[r²SCAN+D3(BJ)] N1 S1 Ta1 (R-3m, No. 166): hole mass (harmonic mean over directions) = 3.674 m_e
[HSE06] ZnHgSe2 (Cm), +2% uniaxial strain along [001], other dimensions held: calculated band gap = 0.8 eV